| formula | space group | system | functional | remark | result |
|---|---|---|---|---|---|
| AlI₃* → AlI₂* + I* on Al-terminated θ-CuAl₂(001) with 21.9 Cu/nm² preadsorbed | - | supercell area of 1.46 nm² | optB88-vdW//rev-vdW-DF2 | the same calculation in rev-vdW-DF2 missed its lab check on clean surfaces' barriers; the layer has a lower arrangement that the search missed; the surface itself rearranges; the layer rearranges into a lower form than its reference; the layer is metastable; no saddle was found on the path; a reactant or product has no intact minimum; the clean surface's value is doubtful; further bonds break past the saddle | adsorbate-induced change in the proposed pathway's maximum energy with respect to the clean surface (gas reference) -0.09 eV |
| amorphous InGaZnO₄ quenched at 270 K/ps | - | Zn atom (bonded to 4 O at 1.87 to 2.12 Å), pristine, quenched model 6 | HSE06 on r2SCAN geometries | such values missed their lab check; a learned potential made the glass; the sign means little, as η is near 1 | zinc-67 quadrupolar coupling C_Q -33.4 MHz |
| VN/o-HfO₂/VN stack in short circuit ((001)-oriented Pca2_1 film, N-terminated (111) electrodes) | - | 8 cation planes thick, rock-salt VN strained to fit the film, abrupt single-domain model, polarization counted from cubic fluorite, at the interface that the polarization points toward | r2SCAN+rVV10 | not checked against measurements; an electrode reconstructed; the film reconstructed here | distance between the film's outermost cation plane and the first electrode plane 2.04 Å; buckling of the first electrode layer 0.34 Å; Bader charge per unit area of the electrode half nearer the interface -3.55 e/nm²; average net charge on the film's outermost oxygen atoms from Bader analysis -1.24 e; maximum protrusion of film oxygen beyond the film's outermost cations 0.34 Å |
| ZrO₂:(Ca,Ta) in the polar Pca2₁ phase, on 3.12% and 6.25% of cation sites respectively | - | zero stress, one Zr₂₉Ta₂CaO₆₄ SQS supercell, coherent switching path through the t-phase | r2SCAN+rVV10 | this method missed its lab check; real films switch at far lower fields | intrinsic coercive field from the maximum slope of the switching path, forward 11.1 MV/cm; Ec,int from the path's maximum slope, backward direction 10.5 MV/cm |
| Co on W's site beside a vacancy of S in free-standing monolayer 2H-WS2 | - | - | DFT-HSE06 | not checked against measurements | binding energy of the complex for neutral pair from neutral constituents (positive if bound) 1.47 eV |
| molybdenum | Im3̄m | interstitial H (Hᵢ) diffusion, highest-energy TS for 3D migration, H neighbors: 5 Mo | DFT-r2SCAN | - | Bader charge on H -0.52 e; Bader atomic volume of hydrogen 3.5 Å³ |
| HfO₂ in the antipolar Pbca structure, dual-substituted on the cation sublattice with 12.5% Al and 12.5% Nb | - | no applied stress, one SQS realization with cell contents Hf₂₄Al₄Nb₄O₆₄ | r2SCAN+rVV10 | - | effective number of nearest neighbors of Al 5.2; d_mean(Al), bond length 1.946 Å; effective number of nearest neighbors of Hf 6.8; d_mean(Hf), bond length 2.125 Å; effective number of nearest neighbors of Nb 6.6; d_mean(Nb), bond length 2.043 Å |
| isolated cesium atom on a free-standing hexagonal BN monolayer with a quadruple vacancy, formed by removing one B atom and the three atoms bonded to it | - | adsorption minimum, periodically repeated 68-atom sheet | r2SCAN+rVV10 | - | E_HOMO vs. vacuum level on the side with the atom -1.86 eV; ε_LUMO relative to E_vac on the atom's side -1.56 eV |
| otherwise H-terminated Si(001)-2×1 with +1.5% in-plane strain | - | reaction Cl* + H* → HCl(g) (recombinative desorption) with one atom from each of two neighbouring top atoms that aren't dimerised (SiH-Cl and SiH-H), 2.44 nm² supercell | r2SCAN+rVV10 | this method missed its lab check on barriers; a lower path may exist | ΔE‡ 2.14 eV; activation energy of the reverse reaction starting from the adsorbed products 1.31 eV |
| clean NiAl(110) slab | - | C atom (bonded to 3 H and C) of intact adsorbed BuSH, surface concentration Γ = 1.08 nm⁻² | r2SCAN ΔSCF on r2SCAN+rVV10 geometries | not checked against measurements | initial-state part of the C 1s shift (relative to C bonded to 3 H and C in gaseous BuSH, after adding the adsorbate-free surface's work function) 0.67 eV |
| NH3 adsorbed on hydroxylated hexagonal La2O3(0001), with 10.0 OH per nm² | - | coverage 0.83 per nm², intact | r2SCAN+rVV10 | not checked against measurements; one of several forms of this termination; the surface is metastable, as it has a lower form; a bond of the surface opens | E_slab+ads − E_slab − E_ads,free -0.69 eV |
| cassiterite (stannic oxide) | - | Hf atom occupying a Sn lattice site (HfSn) | DD-RSH-CAM | this charge state isn't settled | nearest-neighbour distance dNN of Hf (neighbour: O), charge +2 1.96 Å; displacement of Hf from the lattice site in charge state +2 0.34 Å; nearest-neighbour distance dNN of Hf (neighbour: O), charge +1 1.98 Å; displacement of Hf from the lattice site in charge state +1 0.19 Å; nearest-neighbour distance dNN of Hf (neighbour: O), charge 0 2.09 Å; displacement of Hf from the lattice site in charge state 0 0.00 Å |
| Si–Si bond hydrolysis by liquid water at the (100)-like Si(OH)₂-Si edge site of the H-terminated Si10 cage cluster | - | direct reaction in pure water with 3 more waters included explicitly, no intermediate adduct | r2SCAN-D4/SMD//B3LYP-D4 | this method missed its lab check; the change with temperature is unreliable | log10 of the Eyring rate constant per bond (s⁻¹) in pure water at 80 °C 2.8; log10 of the Eyring rate constant per bond (s⁻¹) in pure water at 160 °C 3.1 |
| wurtzite InN | P63mc | Sn on In's site, charge +1 | DFT-PBEsol | the host's gap nearly or wholly closes in this functional | k_stretch(Sn–N) for the 4 nearest N atoms 9.1 eV/Å² |
| cation-deficient wurtzite ZnO with 4.17% of cation sites vacant to compensate Ge on 4.17% of cation sites | - | no applied stress, one SQS realization with cell contents Zn₄₄Ge₂O₄₈ | DFT-HSE06 | not checked against measurements | √(C33^D/ρ) 6.13 km/s |
| 4H-silicon carbide | - | Re atom occupying a Si lattice site (ReSi), Si_k site, net magnetic moment 1 μB when the charge is +2 and 2 μB when it is +1 | HISS | such values missed their lab check | PL FWHM (0 K, electron capture, initial charge +2) 0.43 eV |